decomposition of adsorbed CH2CH(CH2)O to adsorbed CH2CHO and adsorbed CH2 on the Mo(110) surface; r2SCAN+rVV10//rev-vdW-DF2 (remark: the same calculation in rev-vdW-DF2 missed its lab check); transition-state energy relative to the adsorbed reactant: 0.46 eV
Mg and Zr co-doped wurtzite AlN (8.33% and 8.33% of cation sites, respectively), (0001) film, -3% epitaxial strain, one Al40Mg4Zr4N48 SQS supercell; r2SCAN+rVV10; density ρ: 3.650 g/cm³; effective IR-active phonon frequency for E ⊥ c: 670 cm⁻¹; effective polar phonon frequency for E ∥ c: 588 cm⁻¹
H2Se on unpassivated TiN(100), molecular adsorbate, areal density 0.86 nm⁻²; vdW-DF2 (remark: the same calculation in r2SCAN+rVV10 missed its lab check); E_slab+ads − E_slab − E_ads,free: -0.43 eV
gas-phase dissociative electron attachment e⁻ + SnMe3(SMe) → SnMe3⁻ + SMe; PBE0-D3(BJ)//ωB97X-D3(BJ) (remark: not checked against measurements); thermochemical threshold Eth(0 K): 1.56 eV
the aqueous equilibrium [Ge(C6H4O2)(OH)2(H2O)] ⇌ [Ge(C6H4O2)(OH)3]⁻ + H⁺, ligand, in any protonation state: catecholate; ωB97M-V/SMD//B3LYP-D4 with 12 explicit outer waters (remark: this method missed its lab check; the method's mean absolute error on like measurements is 1.6 log units); pKa (25 °C): 2.2; standard Gibbs free energy of reaction at 25 °C: 12.4 kJ mol⁻¹
non-crystalline In–Ga–Zn oxide with [In]:[Ga]:[Zn] = 4:1:1, In atom (bonded to 6 O; 3.77 Å from the defect) at an O vacancy holding one H (charge +1; as H on metal; the missing O was bonded to 2 In and 2 Ga; nearest metals Ga at 1.8 Å, Ga at 2.0 Å, In at 2.3 Å, In at 2.4 Å and Ga at 3.4 Å); HSE06 on r2SCAN geometries (remark: such values missed their lab check, which had only other elements; a learned potential made the glass); ¹¹⁵In quadrupolar coupling constant C_Q: -200 MHz
gaseous HfH(iPr)3, name: hydridotriisopropylhafnium; r2SCAN-D4//ωB97X-D3(BJ) (remark: not checked against measurements); VIE: 7.73 eV; adiabatic IE with rearrangement upon ionization: 7.06 eV
GaN, W interstitial, total magnetic moment 0 μB for q = +6 and 1 μB for q = +5, metastable configuration at q = +5; HSE06 (remark: the same atoms are lower as another defect; an unsure charge correction; such barriers missed their lab check, and real ones can be far lower); nonradiative electron capture barrier in the Marcus approximation, charge state +6 before capture: 1.52 eV; classical hole-capture energy barrier from the crossing of the configuration-coordinate curves, initial charge +5: 0.07 eV; nonradiative hole capture barrier in the Marcus approximation, charge state +5 before capture: 0.06 eV
O atom loss from gaseous IrO2H2 to form Ir(O)H2; r2SCAN-D4//ωB97X-D3(BJ) (remark: not checked against measurements); BDE at 0 K: 5.22 eV
loss of one H atom from adsorbed CH2C(O)CHC(C)O to the Rh(211) surface, leaving CHC(O)CHC(C)O* and H*; r2SCAN+rVV10//rev-vdW-DF2 (remark: the same calculation in rev-vdW-DF2 missed its lab check; the slab's lower magnetic state isn't used); transition-state energy relative to the adsorbed reactant: 0.85 eV
bare W(110) surface, ordered monolayer of the alcohol C18H38O (R-OH → RO* + ½ H2, R = octadecyl), molecular coverage 3.54 nm⁻², 1 per periodic cell; rev-vdW-DF2 (remark: this kind of calculation missed its lab check; such tilts were far too large); polar angle of the tail axis measured from the substrate normal: 53 °
gas-phase reaction MoHI3 → MoI2 + HI; transition-state theory on CCSD(T)//ωB97M-V (remark: not checked against measurements; the program warned about an electronic state; the products need a change of spin); log10 k_uni (s⁻¹) in the high-pressure limit at 200 °C: -15.7; log10 k_uni (s⁻¹) in the high-pressure limit at 300 °C: -10.4; log10 k_uni (s⁻¹) in the high-pressure limit at 400 °C: -6.8
clean Cu(111) surface, reaction WCl5 → WCl4* + Cl*, 0.88 nm² of surface per supercell; RPBE//r2SCAN+rVV10 (remark: r2SCAN+rVV10 missed its lab check on barriers); energy barrier with respect to the adsorbed state: 0.22 eV; ETS − E(separated reactants): 0.20 eV
gas-phase ligand exchange Pt(MeCp)(CH3)3 + Zn(C2H5)2 → Pt(C2H5)(MeCp)(CH3)2 + Zn(C2H5)(CH3); r2SCAN-D4//ωB97X-D3(BJ) (remark: not checked against measurements); heat of reaction ΔH at 298 K: -22.0 kJ mol⁻¹
cubic AlP (F-43m, no. 216), undissociated screw dislocation, Burgers vector 1/2⟨110⟩, line along ⟨110⟩, core structure: shuffle set, in the middle of a six-membered ring, dipole array with cores 19 Å apart; r²SCAN (remark: not checked against measurements); smallest Al-P bond distance in the core region: 2.30 Å; upper limit of the aluminum–phosphorus bond lengths at the core: 2.57 Å
orthorhombic Rh2Si (Pnma, no. 62), 0.2 at% Si above stoichiometry; PBEsol + transition-state theory with r2SCAN vibrations (remark: the same calculation in r2SCAN missed its lab check on diffusion in compounds; a lower path may exist); activation energy for net-transport (non-tracer) diffusion of whole formula units along the c axis at 300 °C: 2.34 eV; log10 Dc of whole formula units (Dc in cm²/s, net transport along c, not tracer) at 100 °C: -34.3; log10 Dc of whole formula units (Dc in cm²/s, net transport along c, not tracer) at 300 °C: -23.3; log10 Dc of whole formula units (Dc in cm²/s, net transport along c, not tracer) at 400 °C: -20.2